Computed values

Q: What does r2SCAN meta-GGA give for FeTi2Si2 (P4/mbm) (+1% biaxial strain in the (100) plane)?
A: The DOS within ~0.2 eV of EF is 0.430 states/eV per atom, the spin polarization ratio near the Fermi energy is -18.94 % and the largest atomic spin magnetic moment is 2.291 μ_B.

Q: What does HISS give for monoclinic CoCu4Al5 (C2/m)?
A: The DOS within ~0.2 eV of EF is 0.227 states/eV per atom.

Q: What does rev-vdW-DF2 give for TaPtSe4 (P2/m) (at 1 GPa)?
A: The DOS within ~0.2 eV of EF is 0.556 states/eV per atom.

Q: What does SG4 give for Ta2Cd (Fmmm)?
A: The DOS within ~0.2 eV of EF is 0.708 states/eV per atom, the Fermi-surface average of vF is 4.430 10⁵ m/s, the Hill shear modulus is 66.42 GPa, the Hill Young's modulus EH is 174.8 GPa, the Hill-averaged Poisson ratio is 0.316 and the longitudinal sound velocity vl (polycrystalline) is 4.153 km s⁻¹.

Q: What does HSE06 hybrid DFT give for tetragonal Ti5W4Al (P4/mmm)?
A: The DOS within ~0.2 eV of EF is 0.915 states/eV per atom.

Task: estimate the DFT (PBEsol) result for orthorhombic Ni3Ag2Ga (Cmmm).
Answer: DOS within ~0.2 eV of EF 0.488 states/eV per atom

Q: What does DFT (PBEsol) give for monoclinic Zr3Pt2Si4 (C2/m) (ε_biax = +1.5% in the (010) plane)?
A: The DOS within ~0.2 eV of EF is 0.300 states/eV per atom, the elastic strain energy is 5.351 meV atom⁻¹ and the mean biaxial stress (tension positive) is 3.318 GPa.

Q: What does LAK give for tetragonal Ni5Au2Sb (I4/mmm) (using the Ni5Mn2Sb cell parameters)?
A: The DOS within ~0.2 eV of EF is 0.727 states/eV per atom.

Q: What does rev-vdW-DF2 give for monoclinic molybdenum diselenide (P21/m) (remark: doubtful: the average over energy may be far from the value at the Fermi level itself, and can even change the other way)?
A: The DOS within ~0.2 eV of EF is 0.244 states/eV per atom.

Task: estimate the DFT (PBEsol) result for tetragonal PtAu4Ag4 (I4/mmm).
Answer: DOS within ~0.2 eV of EF 0.286 states/eV per atom

Q: What does r²SCAN+SOC give for orthorhombic Ca2LaPt2PdGa3 (Amm2) (3 GPa)?
A: The DOS within ~0.2 eV of EF is 0.555 states/eV per atom.

Task: estimate the DFT (PBEsol) result for cubic Ba2PtNiO6 (Fm-3m).
Answer: DOS within ~0.2 eV of EF 0.771 states/eV per atom, spin polarization ratio near the Fermi energy -71.97 % and largest atomic spin magnetic moment 1.658 μ_B

Q: What does r2SCAN meta-GGA give for orthorhombic Ti5Pt (Cmmm) ([010] axis strained uniaxially by +3%)?
A: The DOS within ~0.2 eV of EF is 1.103 states/eV per atom, the elastic strain energy is 6.252 meV atom⁻¹ and the uniaxial normal stress (compression negative) is 4.820 GPa.

Task: estimate the r2SCAN meta-GGA result for orthorhombic Ta5Mo (Cmmm) (12 GPa).
Answer: DOS within ~0.2 eV of EF 1.027 states/eV per atom

Task: estimate the r²SCAN+rVV10 result for tetragonal Mg4ZrAg5 (P4/mmm) (ε_biax = -1% in the (110) plane).
Answer: DOS within ~0.2 eV of EF 0.455 states/eV per atom

Task: estimate the HSE06 hybrid DFT result for monoclinic ZnTi2Te4 (C2/m).
Answer: DOS within ~0.2 eV of EF 0.560 states/eV per atom